First-principles data

Q: What does optB88-vdW//rev-vdW-DF2 give for CH₃N(CH)CHC(CH₂)O(ads) → CH₃NCHC(CH₂)O(ads) + CH(ads) on NiSi(010) (Ni–Si termination, axis order b < a < c) (remark: the same calculation in rev-vdW-DF2 missed its lab check)?
A: The intrinsic activation energy of the surface step, from the adsorbed reactant is 1.17 eV.

Task: estimate the DFT-r2SCAN result for interstitial Ni atom at the Ga-type core of the Frank partial of vacancy character in GaAs (F4̄3m, #216) (partial with b = 1/3⟨111⟩ bounding a (111) stacking fault, ξ ∥ ⟨110⟩, lowest-energy core of those found, 1 defect per 16.0 Å of line length).
Answer: nearest-neighbor distance of Ni in bulk, q = 0 2.39 Å, Lowdin charge of Ni, bulk defect in charge state 0 0.48 e and defect-induced volume change upon relaxation in the bulk, charge 0 7.4 Å^3

Task: estimate the optB88-vdW//rev-vdW-DF2 result for the Mo₃Si(110) surface reaction SiH₄* → SiH₃* + H* (Si-terminated slab, 8.9 at./nm² of preadsorbed Si) (supercell area of 1.35 nm²) (remark: the same calculation in rev-vdW-DF2 missed its lab check on clean surfaces' barriers).
Answer: intrinsic activation energy of the surface step, from the adsorbed reactant 0.60 eV, E_a of the reverse step, with the products adsorbed apart as the reference 1.41 eV and E_TS − E(gas-phase reactant) 0.26 eV

Task: estimate the harmonic transition-state theory on optB88-vdW//rev-vdW-DF2 result for the ligand-dissociation step Ir(cyclo[C(CH₂)CHCHCHCH])* ⟶ Ir* + cyclo[C(CH₂)CHCHCHCH]* at the Ir(211) surface (remark: the same calculation in rev-vdW-DF2 missed its lab check on barriers; an adsorbate's ring lies on the surface, and has nearly left its metal).
Answer: log10 of the forward rate constant in s⁻¹ at 200 °C 2.2, log10 of the forward rate constant in s⁻¹ at 300 °C 4.1 and log10 of the forward rate constant in s⁻¹ at 400 °C 5.5

Q: What does DFT-r2SCAN give for a Zn atom (bonded to 4 O; 3.45 Å from the defect) at an O vacancy (charge +2; the missing O was bonded to 4 Zn; nearest metals Zn at 2.1 Å, Zn at 2.4 Å, Zn at 2.5 Å, Zn at 3.1 Å and Zn at 3.2 Å) in non-crystalline In-Zn oxide of metal composition In:Zn = 1:5 (remark: not checked against measurements; a learned potential made the glass; includes a lasting rearrangement of the glass; without the cell's charged background, about 0.2 eV higher per unit of positive charge; with the core hole its sign may differ)?
A: The Zn 1s XPS binding energy shift (initial-state approximation) referenced to the mean of all Zn sites in the defect-free film is 0.17 eV and the ΔE_B(Zn 1s, initial state) with respect to the same site in the defect-free cell is 0.09 eV.

Q: What does B3LYP-D4/C-PCM give for the third intermediate in the aqueous oxidation of the Al-P bond of AlCl2(H2O)-PH2 (a cluster model of AlP) by H2O2 (3 further explicit waters, etchant at 1 mol/L, multistep oxidation; at this point: with the bond whole and a new group other than water on the metal)?
A: The length of the Al–P bond to the leaving group is 2.579 Å.

Q: What does LAK on r2SCAN geometries give for a Ga atom (bonded to 4 O; 3.89 Å from the defect) at interstitial H (charge +1; as a hydroxyl; nearest metals Zn at 2.4 Å, Zn at 2.5 Å, Zn at 2.5 Å, Zn at 2.7 Å and In at 3.2 Å) in amorphous InGaZnO_x (In/Ga/Zn molar ratio 1/1/4) (remark: such values missed their lab check; a learned potential made the glass)?
A: The nuclear quadrupole coupling constant C_Q of ⁷¹Ga is 2.8 MHz.

Task: estimate the HSE06-D3(BJ) on r2SCAN+rVV10 geometries result for a bilayer of MoSiGeN4 (N-Ge-N-Mo-N-Si-N from the bottom) on WSi2N4 midway between AbBcBbA BaAcAaB and AbBcBbA CbBaBbC stacking (sites lettered from the bottom, anions in capitals, strained to a common lattice) (remark: not checked against measurements; sensitive to the layer spacing, which this method didn't relax).
Answer: energy relative to AbBcBbA BaAcAaB stacking 47.27 meV per unit cell

Q: What does transition-state theory on HSE06-D3(BJ)//r2SCAN+rVV10 with a ωB97M-V cluster correction give for the etch step (*O)SiF3 + *Si-F → *O-*Si + SiF4(g) (SiF4 leaving, with a neighbour's F; once the site has reacted with 1 HF) on α-quartz SiO2(0001) with 9.7 F per nm² (1.44 nm² cell) (remark: r2SCAN+rVV10 missed its lab check on barriers)?
A: The common logarithm of the barrier-crossing rate coefficient in s⁻¹ at 25 °C is -38.5, the common logarithm of the barrier-crossing rate coefficient in s⁻¹ at 250 °C is -17.0 and the common logarithm of the barrier-crossing rate coefficient in s⁻¹ at 600 °C is -5.6.

Q: What does DFT-r2SCAN give for interstitial Na at the Te core of the Frank partial of interstitial type in CdTe (F-43m) (Burgers vector 1/3⟨111⟩, line along ⟨110⟩, fault plane (111), lowest core structure found, one defect per 18.5 Å of line)?
A: The nearest-neighbor distance of Na in bulk, q = +1 is 3.07 Å and the Lowdin charge of Na, bulk defect in charge state +1 is 0.57 e.

Task: estimate the r2SCAN+rVV10 result for ZrO₂ (polar orthorhombic, No. 29) doped with Sc on 3.12% of cation sites and H on 1.56% of anion sites (fully relaxed, one Zr₃₁ScO₆₃H special quasirandom structure (SQS), single-domain, x_1 along the long axis and x_3 along P, with P referenced to fluorite) (remark: not checked against measurements).
Answer: e33 -1.56 C m⁻², e31 -1.59 C m⁻², e32 -1.84 C m⁻², e15 -0.25 C m⁻² and e24 0.69 C m⁻²

Task: estimate the ωB97M-V/C-PCM//B3LYP-D4 result for the aqueous cleavage of the Zr-O bond of Zr(OH)3-OZr(OH)3 (a cluster model of ZrO2) by HF2⁻ (3 further explicit waters, etchant at 1 mol/L, a path on which the metal first binds the new group) (remark: this method missed its lab check; the metal has fewer neighbors than in many solids, so may react far more easily than its film; the metal may hold too few waters; ωB97M-V's barriers on metals are below measured ones; forms with a further bridge, which can be much lower, were left out).
Answer: activation free energy at 25 °C (largest rise from the reactants or any earlier minimum) 44.7 kJ mol⁻¹ and log10 of the pseudo-first-order Eyring rate constant per bond in s⁻¹ at 25 °C and 1 mol/L etchant 5.0

Task: estimate the r2SCAN+rVV10//rev-vdW-DF2 result for the reaction Al(N(CH3)2)2* → Al(N(CH3)2)* + N(CH3)2* on Al/Cu-terminated θ-CuAl2(101) (remark: the same calculation in rev-vdW-DF2 missed its lab check; the surface itself rearranges).
Answer: intrinsic activation energy of the surface step, from the adsorbed reactant 0.49 eV

Q: What does DFT-r2SCAN give for Li at the Σ3 (111)[1-10] symmetric tilt grain boundary in bcc Mo (most stable site, one solute atom per 0.69 nm²)?
A: The minimum Li-Mo distance from the solute is 2.21 Å, the atoms-in-molecules (AIM) charge of the Li solute atom is 0.78 e and the site volume of the Li solute from Voronoi tessellation is 12.9 Å^3.

Q: What does ωB97M-V//ωB97X-D3(BJ) give for the gas-phase dissociation Mg(OiPr)2 → Mg(OiPr) + OiPr (remark: not checked against measurements)?
A: The dissociation energy at 0 K is 4.13 eV.

Q: What does r2SCAN on r2SCAN+rVV10 geometries give for one CO molecule in vitreous GeSe₂ (lowest-energy site in one cell, centered 3.2 Å from the nearest atom of the pristine glass, shortest contact C–Se 3.22 Å) (remark: not checked against measurements; a learned potential made the glass)?
A: The dissolution energy (referenced to the free gas, negative if favorable) is 0.03 eV.

Task: estimate the DFT-HSE06 result for Mg on Si's site next to interstitial F in 4H-SiC (P63mc) (4H polytype, charge 0, spin 1/2, on the quasi-cubic site of Si, about Cs symmetry, nucleus: Mg with 1 F at 1.79 Å, 4 C at 2.02 to 2.29 Å and 3 Si at 2.56 to 2.64 Å, part of the defect, 2.19 Å from the atom with the most spin).
Answer: ²⁵Mg NQCC -17.6 MHz, electric field gradient asymmetry parameter 0.34, Voronoi spin population of the atom 0.044 electrons, spin-up minus spin-down p occupation in the atom's PAW sphere 0.014 electrons and d contribution to the site's PAW-sphere spin magnetisation 0.005 electrons

Task: estimate the CCSD(T)//ωB97X-D3(BJ) result for the gas-phase dissociative ionization e⁻ + Te(OiPr)2 → Te(OiPr) + OiPr⁺ (rearranged) + 2 e⁻ (remark: not checked against measurements).
Answer: thermochemical onset at 0 K 8.25 eV

Task: estimate the DFT-r2SCAN result for a Zn atom (bonded to 4 O; 2.12 Å from the defect) at an O vacancy (charge +2; the missing O was bonded to 4 Zn; nearest metals Zn at 2.1 Å, Zn at 2.4 Å, Zn at 2.5 Å, Zn at 2.5 Å and Zn at 3.0 Å) in non-crystalline Ga-Zn oxide of metal composition Ga:Zn = 1:5 (remark: not checked against measurements; a learned potential made the glass; without the cell's charged background, about 0.2 eV higher per unit of positive charge; with the core hole its sign may differ).
Answer: Zn 1s XPS binding energy shift (initial-state approximation) referenced to the mean of all Zn sites in the defect-free film 0.27 eV and ΔE_B(Zn 1s, initial state) with respect to the same site in the defect-free cell 0.30 eV

Task: estimate the PBEsol (partly with r2SCAN force constants) + T-matrix and Boltzmann transport result for Feᵢ in monoclinic ZrO₂ (P2₁/c, #14) (defect charge +3, spin moment 3 μ_B, concentration 1·10²⁰ cm⁻³, neglecting scattering by free electrons and holes) (remark: the same calculation in r2SCAN missed its lab check on dopants that give free carriers; the defect's scattering is probably a little low; leaves out scattering by the defect's spin or reorientation; the host's anharmonic force constants fit less well than usual).
Answer: avg. phonon-defect relaxation rate 1/τ_def (f = 1.5 THz) 5.4 ns⁻¹, avg. phonon-defect relaxation rate 1/τ_def (f = 2 THz) 15 ns⁻¹, avg. phonon-defect relaxation rate 1/τ_def (f = 3 THz) 100 ns⁻¹, avg. phonon-defect relaxation rate 1/τ_def (f = 4 THz) 130 ns⁻¹, avg. phonon-defect relaxation rate 1/τ_def (f = 6 THz) 170 ns⁻¹ and avg. phonon-defect relaxation rate 1/τ_def (f = 8 THz) 180 ns⁻¹

Q: What does LAK on r2SCAN geometries give for a Ga atom (bonded to 5 O at 1.88 to 2.03 Å) in amorphous Ga-Zn oxide (Ga:Zn = 5:1) (defect-free, quenched sample 8) (remark: such values missed their lab check; a learned potential made the glass)?
A: The nuclear quadrupole coupling constant C_Q of ⁷¹Ga is 7.5 MHz.

Q: What does LAK on r2SCAN geometries give for an O atom (bonded to 4 Zn at 1.92 to 2.05 Å) in amorphous InGaZnO_x (In/Ga/Zn molar ratio 2/1/3) (pristine structure from quench run 6) (remark: such values missed their lab check; a learned potential made the glass)?
A: The nuclear quadrupole coupling constant C_Q of ¹⁷O is 2.43 MHz.

Task: estimate the r2SCAN+rVV10 result for the reaction Si-O + H2 → Si-H + H-O of one molecule with one Si-O bond in vitreous MgSiO₃ (for a representative 1.63 Å bond between the Si under attack (bound to 4 O) and the leaving-group O (bound to 1 Si and 2 Mg, at 117° and 125° to the bond)) (remark: a learned potential made the glass).
Answer: ZPE(pre-reaction complex) − ZPE(free molecule) − ZPE(empty glass) 0.19 eV

Task: estimate the LAK on r2SCAN geometries result for an H atom (neighbours Ga at 1.55 Å (which has 3 O); nearest O at 2.69 and 2.71 Å) at an O vacancy holding one H (charge 0; as H on metal; the missing O was bonded to 2 In and 1 Ga; nearest metals Ga at 2.0 Å, In at 2.3 Å, In at 2.9 Å, Ga at 3.0 Å and In at 3.5 Å) in InGaZnO₄ (amorphous, low density, 5.24 g/cm³) (remark: not checked against measurements; a learned potential made the glass; it may ionize in a larger cell; this form is never the stable one in HSE06).
Answer: isotropic ¹H HFCC 9.0 MHz, ¹H hyperfine coupling tensor principal component (smallest in magnitude) 8.2 MHz, principal value of A(¹H) with the second-largest magnitude 8.5 MHz and largest-magnitude principal value of the ¹H hyperfine tensor 10.3 MHz